compound	symmetry	functional	result
Cr2K2S6U	#12	r2SCAN shifted to the HSE06 gap	calculated onset above band gap 0.12 eV; onset of direct absorption at 10 per μm 2.83 eV; direct absorption at 589 nm 1.3 per μm; efficiency of an ideal solar cell 0.5 μm thick by direct absorption 19.7 %
CaGdO2	#166	r²SCAN	bulk modulus 135 GPa
C30H28CuN8O6S2	#2	r2SCAN+rVV10	gap slope with pressure -85.0 meV/GPa; calculated gap slope with log volume 0.99 eV; calculated least direct gap slope with log volume 1.04 eV; hydrostatic bulk modulus 11.6 GPa
Br4CuLiRb	#2	r2SCAN+U+rVV10	volume 29 Å³/atom
MnPRu	#14	r²SCAN	states at the Fermi level per eV per atom of its element (Mn 3d) 0.68; states at the Fermi level per eV per atom of its element (Ru 4d) 0.85; states at the Fermi level per eV per atom of its element (P 3p) 0.17
BaCeLiSe3	#63	r2SCAN+rVV10	mean electron mass 0.59 m_e
I-Cu2MoS4	-	r2SCAN+rVV10	distance to the next valence band 0.00 eV
Lu2O11Te4	#15	r²SCAN	distance to the next valence band 0.12 eV